Sb vacancy in IrSbP [P21/c] was studied in r2SCAN with HSE06 band edges, where its no. of unpaired e⁻ (charge 0) equals 1 and its no. of unpaired e⁻ (charge -2) equals 1.

A F atom occupying an O lattice site in PbTiO3 [C2/c] (site 8f at 0.14 0.22 0.85) was studied in r2SCAN with HSE06 band edges (remark: further charges may be stable), where its no. of unpaired e⁻ (charge +1) equals 0.00 and its no. of unpaired e⁻ (charge 0) equals 1.

Within r2SCAN with HSE06 band edges, a C atom occupying an O lattice site in Ag3BiO3 [I41] (site 8b at 0.04 0.91 0.66) is found to have a no. of unpaired e⁻ (charge +2) of 0.00, a no. of unpaired e⁻ (charge +1) of 1, a no. of unpaired e⁻ (charge 0) of 0.00 and a no. of unpaired e⁻ (charge -2) of 0.00.

Within r2SCAN+rVV10 with HSE06 band edges, K on Ba's site in rock-salt BaTe [Fm-3m] (remark: further charges may be stable) is found to have a no. of unpaired e⁻ (charge 0) of 1 and a no. of unpaired e⁻ (charge -1) of 0.00.

Within r2SCAN with HSE06 band edges, interstitial H in cristobalite-type BAsO4 [I-4] is found to have a no. of unpaired e⁻ (charge +1) of 0.00, a no. of unpaired e⁻ (charge 0) of 1 and a no. of unpaired e⁻ (charge -1) of 0.00.

Within r2SCAN with HSE06 band edges, a Ti atom occupying a Si lattice site in HP2-SiS2 (site 4e at 0.37 0.13 0.0) is found to have a no. of unpaired e⁻ (charge 0) of 0.00 and a no. of unpaired e⁻ (charge -1) of 1.

As vacancy in Be2Ge2As3P [C2] (site 2a at 0 0.77 0) was studied in r2SCAN with HSE06 band edges, where its no. of unpaired e⁻ (charge +1) equals 0.00, its no. of unpaired e⁻ (charge 0) equals 1 and its no. of unpaired e⁻ (charge -1) equals 0.00.

A W-site vacancy in 2H-WTe2 [P63/mmc] was studied in r2SCAN+rVV10 with HSE06 band edges, where its no. of unpaired e⁻ (charge +2) equals 0.00 and its no. of unpaired e⁻ (charge +1) equals 1.

A Ge-site vacancy in SrGa2Ge2O8 [P21/c] (site 4e at 0.44 0.7 0.06) was studied in r2SCAN with HSE06 band edges (remark: further charges may be stable), where its no. of unpaired e⁻ (charge +3) equals 1, its no. of unpaired e⁻ (charge +2) equals 0.00, its no. of unpaired e⁻ (charge +1) equals 1, its no. of unpaired e⁻ (charge 0) equals 0.00, its no. of unpaired e⁻ (charge -2) equals 0.00 and its no. of unpaired e⁻ (charge -4) equals 0.00.

Within r2SCAN with HSE06 band edges, a Zr atom occupying a La lattice site in La3ZnAlS7 [P63] (remark: further charges may be stable) is found to have a no. of unpaired e⁻ (charge +1) of 0.00 and a no. of unpaired e⁻ (charge 0) of 1.

Within r2SCAN with HSE06 band edges, a N atom occupying an O lattice site in LaSb5O12 [R-3m] (site 18h at 0.13 0.87 0.72) is found to have a no. of unpaired e⁻ (charge +3) of 0.00, a no. of unpaired e⁻ (charge +1) of 0.00, a no. of unpaired e⁻ (charge 0) of 1 and a no. of unpaired e⁻ (charge -1) of 0.00.

Within r2SCAN+rVV10 with HSE06 band edges, Cr on Pd's site in PdGeS3 [C2/m] (remark: further charges may be stable) is found to have a no. of unpaired e⁻ (charge +1) of 3 and a no. of unpaired e⁻ (charge 0) of 4.

An Al atom occupying a Zr lattice site in ordered SrZr0.75Ti0.25O3 [P-1] (site 1b at 0 0 0.5) was studied in r2SCAN with HSE06 band edges (remark: further charges may be stable), where its no. of unpaired e⁻ (charge +1) equals 0.00, its no. of unpaired e⁻ (charge 0) equals 1 and its no. of unpaired e⁻ (charge -1) equals 0.00.

A Mg atom occupying a Sc lattice site in ScAlTeO6 [P-31c] was studied in r2SCAN with HSE06 band edges (remark: further charges may be stable), where its no. of unpaired e⁻ (charge 0) equals 1 and its no. of unpaired e⁻ (charge -1) equals 0.00.

Within r2SCAN with HSE06 band edges, a Si-site vacancy in Ca2SiB2O7 [P-421m] (remark: further charges may be stable) is found to have a no. of unpaired e⁻ (charge +2) of 0.00, a no. of unpaired e⁻ (charge +1) of 1, a no. of unpaired e⁻ (charge 0) of 2, a no. of unpaired e⁻ (charge -1) of 1, a no. of unpaired e⁻ (charge -2) of 0.00 and a no. of unpaired e⁻ (charge -3) of 1.

A Cl atom occupying an O lattice site in InNbO4 [C2/m] (site 4i at 0.13 0 0.99) was studied in r2SCAN with HSE06 band edges (remark: further charges may be stable), where its no. of unpaired e⁻ (charge +1) equals 0.00 and its no. of unpaired e⁻ (charge 0) equals 1.

A native Se interstitial in Mg3SeS2 [Immm] was studied in r2SCAN with HSE06 band edges, where its no. of unpaired e⁻ (charge +2) equals 0.00, its no. of unpaired e⁻ (charge +1) equals 1 and its no. of unpaired e⁻ (charge 0) equals 0.00.

Within r2SCAN with HSE06 band edges, N on O's site in Ca3Al2Si3O12 [Ia-3d] is found to have a no. of unpaired e⁻ (charge +2) of 1, a no. of unpaired e⁻ (charge +1) of 2, a no. of unpaired e⁻ (charge 0) of 1 and a no. of unpaired e⁻ (charge -1) of 0.00.

A Ti-site vacancy in ordered Ba0.5Sr0.5TiO3 [I4mm] was studied in r2SCAN with HSE06 band edges (remark: By its imaginary polar vibration the perfect crystal would distort at 0 K, and these numbers are for the undistorted form), where its no. of unpaired e⁻ (charge +2) equals 0.00, its no. of unpaired e⁻ (charge +1) equals 1, its no. of unpaired e⁻ (charge 0) equals 0.00 and its no. of unpaired e⁻ (charge -4) equals 0.00.

Within r2SCAN+rVV10 with HSE06 band edges, a N atom occupying a Se lattice site in Y2Se3 [Fddd] (site 32h at 0.12 0.37 0.21) (remark: further charges may be stable) is found to have a no. of unpaired e⁻ (charge 0) of 1 and a no. of unpaired e⁻ (charge -1) of 0.00.

As on Ge's site in MgGeSb2 [I-42d] was studied in r2SCAN+rVV10 with HSE06 band edges, where its no. of unpaired e⁻ (charge +1) equals 0.00, its no. of unpaired e⁻ (charge 0) equals 1 and its no. of unpaired e⁻ (charge -1) equals 0.00.

A C atom occupying an O lattice site in rock salt BaO was studied in r2SCAN with HSE06 band edges (remark: further charges may be stable), where its no. of unpaired e⁻ (charge +4) equals 0.00, its no. of unpaired e⁻ (charge 0) equals 2 and its no. of unpaired e⁻ (charge -1) equals 1.

Within r2SCAN with HSE06 band edges, interstitial O in Zr3O3N2 [Cmcm] is found to have a no. of unpaired e⁻ (charge +2) of 2, a no. of unpaired e⁻ (charge +1) of 1, a no. of unpaired e⁻ (charge 0) of 0.00 and a no. of unpaired e⁻ (charge -2) of 0.00.

A C atom occupying a P lattice site in Ag2P3 [C2/m] (site 4i at 0.32 0 0.03) was studied in r2SCAN with HSE06 band edges, where its no. of unpaired e⁻ (charge 0) equals 1 and its no. of unpaired e⁻ (charge -1) equals 0.00.